Simulation summary

Crystal & Symmetry & System & Functional & Mean Ni 2p3/2 binding energy with a core hole [eV] & Range of the Ni 2p3/2 binding energies over the sites [eV] \\
\hline
Li2NiP & P63/mmc & element: Ni & r²SCAN, with a core hole & 852.05 & 0.00 \\
tetragonal NiCaN & P4$_{2}$/mmc & element: Ni & r²SCAN, with a core hole & 852.70 & 0.00 \\
tetragonal Ni$_{2}$LiP$_{2}$ & I4/mmm & element: Ni & r²SCAN, with a core hole & 852.91 & 0.00 \\
Tb3Mg5Ni4H16 & R3 & element: Ni & r²SCAN, with a core hole & 853.94 & 0.08 \\
cubic InNi$_{4}$Nd & F-43m & element: Ni & r²SCAN, with a core hole & 852.13 & 0.00 \\
hexagonal Cu$_{4}$NiLa & P-6m2 & element: Ni & r²SCAN, with a core hole & 852.17 & 0.00 \\
orthorhombic InNi$_{4}$La & Cmmm & element: Ni & r²SCAN, with a core hole & 852.12 & 0.05 \\
tetragonal Ni$_{2}$LaSb$_{2}$ & I4/mmm & element: Ni & r²SCAN, with a core hole & 852.35 & 0.00 \\
TbMgNiH4 & P213 & element: Ni & r²SCAN, with a core hole & 853.97 & 0.00 \\